Simulation summary

outward diffusion of H at the Ru/Si-terminated CsCl-type RuSi(110) surface (H coverage 9.6 atoms/nm² (7 per cell), most weakly bound atom moving from its most stable subsurface site (depth ≤ 2.15 Å) to its most stable surface site, the rest staying adsorbed) was studied in r2SCAN+rVV10 on rescaled rev-vdW-DF2 geometries (remark: not checked against measurements), where its ZPE-uncorrected overall barrier equals 0.02 eV. Within rev-vdW-DF2, MoF5* + SiI3* → MoF4* + SiFI3* on Mo3Si(110) (Si termination) is found to have a d(Mo–F) at the transition state for the bond being cleaved of 2.20 Å, a F–Si distance in the transition state, forming bond of 2.01 Å, a rigid-slab imaginary frequency at the first-order saddle point, given as a positive number of 102 cm⁻¹, a net adsorbate charge at the transition state from Bader analysis of -2.39 e and a zero-point energy correction to the forward activation energy of -0.03 eV. Within r2SCAN with a full core hole, an O atom (neighbours Ga at 1.88 Å (which has 5 O), In at 2.05 Å (6 O), In at 2.32 Å (7 O)) in indium gallium oxide (amorphous, 1 In per 1 Ga) (sample 1, generated by quenching, no defect introduced, smeared by 1 eV, energy axis anchored to the peak position measured for ZnO) (remark: such values missed their lab check; a learned potential made the glass) is found to have an oxygen K-edge XAS onset (0.25 Mb cross-section threshold) of 531.29 eV, an O K-edge XAS centroid (528–548 eV) of 538.38 eV, an energy position of peak 1 of 2 in the O K-edge X-ray absorption near-edge structure of 533.2 eV and an O K-edge absorption peak energy (2nd of 2 peaks) of 538.5 eV. Within transition-state theory on optB88-vdW//r2SCAN+rVV10, the reaction C4H9S* → C4H8 + SH* at a full inhibitor layer of butanethiol (bound by BuSH + OH* → C4H9S* + H2O; 4.1 per nm²) on amorphous MoO$_{3}$ with an OH density of 4.1 nm⁻², as a model of native Mo oxide (surface cell area 1.46 nm²) (remark: r2SCAN+rVV10 missed its lab check on layers' densities and losses; its electronic state is in doubt; may be too low, as electrons probably enter the slab's coarsely sampled conduction band; one patch of a glass that a learned potential made; the loss may only thin the layer) is found to have a lg(r$_{net}$ / s⁻¹) per site, competing pathways excluded, T = 150 °C of -9.5, a lg(r$_{net}$ / s⁻¹) per site, competing pathways excluded, T = 250 °C of -5.1, a lg(r$_{net}$ / s⁻¹) per site, competing pathways excluded, T = 350 °C of -2.1 and a lg(r$_{net}$ / s⁻¹) per site, competing pathways excluded, T = 450 °C of 0.1. bond cleavage in isolated ReO(NH$_{2}$)⁻ giving ReO + NH$_{2}$⁻ was studied in ωB97M-V//ωB97X-D3(BJ) (remark: not checked against measurements; a ground state's spin is unsure; lacks the spin-orbit correction), where its D(0 K) equals 4.82 eV. Within PBE0-D3(BJ)//ωB97X-D3(BJ), the bimolecular metathesis of gaseous Si(CH$_{3}$)$_{3}$(N(CH$_{3}$)$_{2}$) and Si$_{2}$H$_{6}$ to gaseous SiH(CH$_{3}$)$_{2}$(N(CH$_{3}$)$_{2}$) and CH$_{3}$SiH$_{2}$SiH$_{3}$ (remark: not checked against measurements) is found to have a ΔH of reaction at 298 K of 6.8 kJ/mol. ring-opening of surface-bound cyclo[CCCHCHCH] into CHCHCHCC* on the nickel/silicon-terminated (111) facet of NiSi was studied in harmonic transition-state theory on optB88-vdW//rev-vdW-DF2 (remark: the same calculation in rev-vdW-DF2 missed its lab check on barriers; the surface itself rearranges), where its log10(k$_{f}$/s⁻¹) at 200 °C equals -8.8, its log10(k$_{f}$/s⁻¹) at 300 °C equals -5.0, its log10(k$_{f}$/s⁻¹) at 400 °C equals -2.4 and its log10 of the reverse rate coefficient in s⁻¹ at 300 °C equals 1.0. Rh(C$_{2}$H$_{4}$)$_{2}$ on Al/Rh-terminated RhAl(110) was studied in rev-vdW-DF2 (remark: this method missed its lab check), where its energy of formation from Rh(s), CH$_{4}$(g) and H$_{2}$(g) equals 3.23 eV. Within rev-vdW-DF2, single Nb atom on freestanding 1H-TaS$_{2}$ monolayer with one S vacancy in the top S layer (remark: not checked against measurements) is found to have an activation energy for penetration of the sheet from its lowest-energy site of 2.26 eV. the Ne + Ga system (two neutral atoms in free space) (lowest electronic state found, interaction energy divided by the bare nuclear Coulomb repulsion) was studied in scalar-relativistic r2SCAN (remark: not checked against measurements), where its interatomic screening function at 0.45 Å separation equals 0.0849, its interatomic screening function at 0.5 Å separation equals 0.0692, its interatomic screening function at 0.6 Å separation equals 0.0476, its interatomic screening function at 0.7 Å separation equals 0.0341, its interatomic screening function at 0.8 Å separation equals 0.0241 and its interatomic screening function at 0.9 Å separation equals 0.0163. The N$_{\mathrm{O}}$-Vac$_{\mathrm{Ga}}$ complex in β-gallium oxide (charge -1, spin 1/2, on the Ga site with 4 O at a mean 1.84 Å and the O site with 3 Ga at a mean 1.87 Å, about C1 symmetry, nucleus: Ga with 3 O at 1.83 to 1.88 Å and 1 N at 1.93 Å, 1.93 Å from the atom with the most spin) was studied in DD-PBE0 on HSE06 geometries (remark: this charge is never the stable one; the isotropic part lacks core polarization), where its A$_{iso}$(⁶⁹Ga) equals -110 MHz and its axial hyperfine coupling constant b of ⁶⁹Ga (with A∥ = a + 2b) equals 5.99 MHz. the aqueous reaction Si(NHSiH$_{3}$)$_{2}$(OH)-NHSiH$_{3}$ + F⁻ (Si–N cleavage, SiN_x cluster model) (microsolvated by 3 extra waters, 1 mol/L etchant, associative route) was studied in r2SCAN-D4/SMD//B3LYP-D4 (remark: this method missed its lab check), where its ΔG$_{RC}$ relative to isolated reactants (T = 25 °C) equals 15.0 kJ/mol, its Gibbs free energy of the first transition state (Si-F bond formation) relative to the separated reactants at 25 °C equals 43.2 kJ/mol, its ΔG of the first intermediate (adduct) vs. separated reactants at 25 °C equals 22.7 kJ/mol, its Gibbs energy ΔG of the 2nd intermediate (addition complex) relative to the infinitely separated reactants at 25 °C equals 54.0 kJ/mol and its relative Gibbs energy of the post-reaction complex (25 °C, separated reactants as zero) equals -2.3 kJ/mol. Within ωB97M-V/C-PCM//B3LYP-D4, the conversion of SiH$_{2}$(CH$_{3}$)(SiH$_{2}$OH) and H$_{2}$O$_{2}$ to SiH$_{2}$(CH$_{3}$)(OSiH$_{2}$OH) and H$_{2}$O in an aqueous medium (un-ionized molecules at 1 M in pure water, without explicit solvation) (remark: checked against only a few measurements) is found to have a reaction free energy at 25 °C of -551.5 kJ/mol. Within HSE06 on r2SCAN+rVV10 geometries, Be and Hf co-doped wurtzite AlN (16.7% and 16.7% of cation sites, respectively) (fully relaxed, one Al$_{32}$Be$_{8}$Hf$_{8}$N$_{48}$ SQS, lowest unconstrained polarization switching pathway found for 48 f.u.) is found to have a computed band gap (at the transition state) of 3.71 eV. F_O in amorphous In-Ga-Zn-O (In:Ga:Zn = 2:1:2) (in place of an O atom that was bonded to Ga at 1.82 and 1.85 Å and Zn at 1.98 Å, Fermi level at the bottom of the conduction band, with 1/2 F$_{2}$ and 1/2 O$_{2}$ as references) was studied in DD-PBE0 (remark: a learned potential made the glass; not checked against measurements; one site in one model), where its defect formation energy E^f[X^q] for q = +1 equals -0.48 eV. Within r2SCAN molecular dynamics, a primary As recoil in cubic GaAs (gallium arsenide) (space group F-43m, No. 216) (E$_{PKA}$ = 15.7 eV, one run, T = 0 K, 144 atoms, CN = 4 (Ga), initial velocity along [0.17 -1 0.01], 48° off the PKA→bonded neighbor vector, impact parameter b = 1.6 Å to Ga 4.4 Å ahead) is found to have a PKA displacement magnitude Δr(t = 6.57 fs) of 0.41 Å, a PKA displacement magnitude Δr(t = 8.39 fs) of 0.53 Å, a PKA displacement magnitude Δr(t = 12.16 fs) of 0.75 Å, a PKA displacement magnitude Δr(t = 18.21 fs) of 1.08 Å, a PKA displacement magnitude Δr(t = 27.2 fs) of 1.52 Å and a PKA displacement magnitude Δr(t = 39.64 fs) of 2.07 Å. Within r2SCAN-D4//ωB97X-D3(BJ), the bimolecular gas-phase O-transfer step from MoO$_{2}$I$_{2}$ + CO to MoOI$_{2}$ + CO$_{2}$ (remark: the same calculation in ωB97M-V missed its lab check on activation energies) is found to have a singlet TS enthalpy relative to isolated reactants (T = 298 K) of 88.6 kJ/mol. Chlorotrimethylsilane adsorbed on amorphous Si$_{3}$N$_{4}$ surface with 4.3 NH$_{2}$ nm⁻² and 4.3 NH nm⁻² (surface cell area 1.16 nm²) was studied in optB88-vdW//r2SCAN+rVV10 (remark: not checked against measurements; one patch of a glass that a learned potential made; the slab has a lower form), where its non-dissociative adsorption energy (negative if bound) equals -0.67 eV. w-BeO with a 180° domain wall on (31-40) (kinked IDB*, kink spacing 3½ cells, migrating by kink motion, +4% biaxial strain perpendicular to the polar axis) was studied in HSE06 on r2SCAN+rVV10 geometries (remark: not checked against measurements; small changes of the gap are unreliable), where its computed band gap (of a single domain, on the supercell's k-mesh) equals 8.78 eV, its computed band gap (with the walls, on the supercell's k-mesh) equals 8.70 eV, its VBM shift relative to a single domain equals 0.05 eV and its ΔE$_{c}$ relative to a single domain equals -0.03 eV. Vac$_{\mathrm{C}}$-mediated B$_{\mathrm{C}}$ diffusion in cubic C (carbon) (space group Fd-3m, No. 227) (path: the lowest for long-range travel, charge -2) was studied in r²SCAN (remark: the pair may not be bound; this method missed its lab check), where its lowest principal value of the migration dipole tensor, P$_{saddle}$ − ⟨P$_{ground}$⟩ with the ground state averaged over its orientations (positive when it dilates the lattice) equals -26.7 eV, its intermediate principal value of the saddle-point elastic dipole tensor relative to the orientation-averaged ground state (positive = expansive) equals 8.9 eV and its maximum eigenvalue of the elastic dipole difference P$_{saddle}$ − ⟨P$_{gs}$⟩, with ⟨ ⟩ the average over orientations (positive = expansive) equals 15.7 eV. the aqueous conversion of [Zn(C3H4N2)2(H2O)4]²⁺ (octahedral, singlet, ligand bound by 2 ring N, protonated at ring N ×2) to [Zn(C3H4N2)2(H2O)3]²⁺ (trigonal bipyramidal, singlet, ligand bound by 2 ring N, protonated at ring N ×2) (balanced by liquid water; ligand, in any protonation state: imidazole) was studied in ωB97M-V/SMD//B3LYP-D4 with 12 explicit outer waters and a learned potential's vibrations (remark: not checked against measurements; unsure by about 10 kJ/mol), where its ΔG°(25 °C) equals 14.0 kJ/mol. A Ga atom (bonded to 4 O at 1.81 to 1.88 Å) in a-InGaZnO$_{4}$ (low density, 4.75 g/cc) (quenched, defect-free, sample ID 3) was studied in r2SCAN with semicore states (remark: such values missed their lab check; a learned potential made the glass; the sign means little, as η is near 1), where its C_Q(⁷¹Ga) equals -9.6 MHz. the gas-phase reaction SnBr4 + H2S → SnBr3(SH) + HBr was studied in transition-state theory on r2SCAN-D4//PBE0-D3(BJ) (remark: not checked against measurements; the barrier from the reactants' complex may be much higher), where its log10 of the pseudo-first-order rate coefficient (s⁻¹) at 200 °C under 100 Pa of the co-reactant equals -4.0, its log10 of the pseudo-first-order rate coefficient (s⁻¹) at 300 °C under 100 Pa of the co-reactant equals -2.7 and its log10 of the pseudo-first-order rate coefficient (s⁻¹) at 400 °C under 100 Pa of the co-reactant equals -1.8. a single Ti adatom on Ru(0001) was studied in r2SCAN+rVV10 (remark: this method missed its lab check on barriers; the program warned about an electronic state), where its activation energy for adatom hopping along the easiest direction equals 0.396 eV.